Task: estimate the r²SCAN result for CuFeS2 (copper iron disulfide) (space group No. 8).
Answer: ρ 4.22 g/cm³, formation energy ΔEcp relative to the most competing phases 25 meV per atom and atomization energy per atom 4.13 eV/atom
Experiment gives CuFeS2 (chalcopyrite, I-42d) a density of 4.2 g/cm³ (approximate).

Q: What does r²SCAN give for the barium titanium rhenium oxide Ba2TiReO6 (space group No. 225)?
A: The ρ is 7.75 g/cm³, the atomization energy per atom is 6.21 eV/atom and the Fermi-level density of states is 0.088 per eV per atom.

Q: What does r²SCAN+U give for CuNi2O3 (space group C2/m)?
A: The ρ is 6.70 g/cm³.

Q: What does r²SCAN+rVV10 give for the strontium lutetium platinum oxide SrLu2PtO5 (space group No. 127)?
A: The ρ is 10.19 g/cm³, the formation energy ΔEcp relative to the most competing phases is 66 meV per atom and the atomization energy per atom is 6.47 eV/atom.

Task: estimate the r²SCAN result for the cesium iron arsenide CsFe2As2 (space group No. 139).
Answer: ρ 5.38 g/cm³, atomization energy per atom 3.53 eV/atom and Fermi-level density of states 0.38 per eV per atom

Task: estimate the GGA-PBE result for the gadolinium beryllium boride Gd2BeB7 (space group No. 26).
Answer: ρ 6.06 g/cm³, formation energy ΔEcp relative to the most competing phases 68 meV per atom, atomization energy per atom 5.96 eV/atom and Fermi-level density of states 0.15 per eV per atom

Task: estimate the r²SCAN result for FeH2F5 (space group No. 15).
Answer: ρ 2.73 g/cm³, formation energy ΔEcp relative to the most competing phases 31 meV per atom and atomization energy per atom 3.82 eV/atom

Q: What does r²SCAN give for Cs2SnI6 (dicesium tin hexaiodide) (space group No. 225)?
A: The ρ is 4.59 g/cm³, the formation energy ΔEcp relative to the most competing phases is -43 meV per atom and the atomization energy per atom is 2.43 eV/atom.